Simulation summary

HISS gives V2Mn (I4/mmm, tetragonal) (-1% (110) biaxial strain) a lowest optical phonon at the zone centre (negative if imaginary) of 269.2 cm⁻¹.
MACE-MPA-0 (machine-learned potential) predicts that PbHgZn2S4 (R3m, rhombohedral) has a lowest optical phonon at the zone centre (negative if imaginary) of 15.11 cm⁻¹.
PBEsol gives strontium orthogermanate (I4/mmm, tetragonal) a lowest optical phonon at the zone centre (negative if imaginary) of 127.1 cm⁻¹, a mean lattice thermal conductivity at 300 K of 8.070 W/(m K), a lattice thermal conductivity across the c axis at 300 K of 8.522 W/(m K), a lattice thermal conductivity along the c axis at 300 K of 7.166 W/(m K) and a mean lattice thermal conductivity at 300 K with a single isotope of each element of 8.110 W/(m K).
PBEsol gives TiNb5C3 (R3) a lowest optical phonon at the zone centre (negative if imaginary) of 158.7 cm⁻¹.